We ran PBEsol on Mo2NbN3 in P-3m1, no. 164 and found that its density of states N(E) averaged over approximately EF ± 0.2 eV is 0.582 states/eV per atom.
We ran PBE on Fe2GeSi in P21 and found that its density of states N(E) averaged over approximately EF ± 0.2 eV is 0.853 states/eV per atom, its spin polarisation in the vicinity of the Fermi level is -63.90 % and its largest local magnetic moment (spin contribution) is 1.097 μ_B.
We ran PBEsol on AuCd3 in Pm-3m, no. 221 ((001)-plane biaxial strain: +0.8%) and found that its density of states N(E) averaged over approximately EF ± 0.2 eV is 0.291 states/eV per atom, its energy relative to the unstrained structure is 0.153 meV per atom and its average in-plane stress (tensile positive) is 0.227 GPa.
When CrTaC2 in P4/mmm, no. 123 is calculated with PBE, the density of states N(E) averaged over approximately EF ± 0.2 eV is 0.425 states/eV per atom, the average electron speed at the Fermi level is 3.716 10⁵ m/s, the spin polarisation in the vicinity of the Fermi level is 43.53 % and the largest local magnetic moment (spin contribution) is 2.444 μ_B.